Simulation summary

amorphous In-Zn oxide (In:Zn = 1:5), Zn atom (bonded to 4 O; 3.92 Å from the defect) at an O vacancy holding one H (charge +1; as H on metal; the missing O was bonded to 4 Zn; nearest metals Zn at 2.0 Å, Zn at 2.1 Å, Zn at 2.2 Å, Zn at 2.6 Å and Zn at 3.6 Å) / DFT (r2SCAN) (remark: such values missed their lab check; a learned potential made the glass; includes a lasting rearrangement of the glass) / ⁶⁷Zn quadrupolar coupling constant C_Q -20.1 MHz / asymmetry parameter η of the electric field gradient tensor 0.50